Calculated properties

Calculations on LaYAgCu (space group F$\bar{4}$3m) with GGA-PBEsol yield an E$_{form}$ of -0.18 eV/atom. Calculations on the (100) surface plane of KSmPdO$_{3}$ (space group C2/m) (d$_{slab}$ = 6.3 Å) with HLE17 yield a largest local magnetic moment (spin contribution) of 5.255 μB. With r²SCAN, we obtain for the (100) surface plane of YRhAu$_{2}$ (space group I$\bar{4}$m2) (d$_{slab}$ = 12.5 Å) a work function Φ of 3.82 eV. With r²SCAN, we obtain for the (100) surface plane of NpIr$_{2}$Si$_{2}$ (space group P4/nmm) (d$_{slab}$ = 8.2 Å) (remark: not the ground state) a net magnetic moment μ of 0.79 μB/atom. Calculations on a substitutional Li impurity (LiGe) (site 1 of 2) in Ge (space group P4$_{3}$2$_{1}$2) (1/48 substitution) with rev-vdW-DF2 (remark: doubtful: it includes the strain energy of another functional's geometry) yield a ΔE$_{sub}$ of 0.95 eV. With WC, we obtain for Nb$_{2}$CrFe$_{3}$ (space group R$\bar{3}$m) a DOS within ~0.4 eV of E$_{F}$ of 1.346 states/eV per atom. With r²SCAN, we obtain for Ga substituting for Si in TiPdSi (space group Pnma) (1 in 16) a ΔE$_{sub}$ of 0.77 eV. With r²SCAN, we obtain for Fe$_{4}$CoB$_{2}$Si (space group Fmmm) a lattice constant a of 7.808 Å, a unit-cell parameter b of 7.810 Å and a unit-cell parameter c of 10.17 Å.